{"formula": "orthorhombic Al4Sb3P", "sg": "Amm2", "case": "Ima2-type ordering", "xc": "SevenNet-0 (machine-learned potential)", "volume per atom [A^3/atom]": 27}
{"formula": "trigonal VSnS2Se2", "sg": "P3m1", "xc": "LDA (VWN)", "net spin moment [μB/atom]": 0.2}
{"formula": "YLuTa2O8", "sg": "P2", "xc": "DFT-PBEsol", "volume per atom [A^3/atom]": 12}
{"formula": "YTaCu2Si4", "sg": "P4mm", "xc": "LAK", "remark": "doubtful: it includes the strain energy of another functional's geometry", "formation energy from the elements [eV atom⁻¹]": -0.3}
{"formula": "Pt2Pb7Sn", "sg": "Cm", "case": "+1% biaxial strain in the (001) plane", "xc": "DFT-PBEsol", "remark": "doubtful: the k-mesh, or the interpolation on it, may be too coarse", "D(E) averaged from about 0.2 eV below to about 0.2 eV above EF [states/eV per atom]": 0.537}
{"formula": "hexagonal LiAuSe", "sg": "P6_3/mmc", "xc": "PET-MAD-S 1.6 (machine-learned potential)", "min. optical phonon freq. at Γ (imag. as negative) [cm⁻¹]": -92.49}
{"formula": "YSc2In2N5", "sg": "R-3m", "xc": "MACE-MPA-0 (machine-learned potential)", "arithmetic mean of the Voigt and Reuss shear moduli [GPa]": 93.79, "Hill Young's modulus EH [GPa]": 235.0, "c11 [GPa]": 335.6, "c12 [GPa]": 107.9, "c13 [GPa]": 81.29, "c33 [GPa]": 239.5}
{"formula": "rhombohedral Ta3W2C5", "sg": "R-3m", "case": "under biaxial strain of +3% in the (0001) plane, other dimensions fixed", "xc": "DFT-PBEsol", "strain-induced change in total energy [meV atom⁻¹]": 46.57, "avg. in-plane stress (+ = tension) [GPa]": 21.97}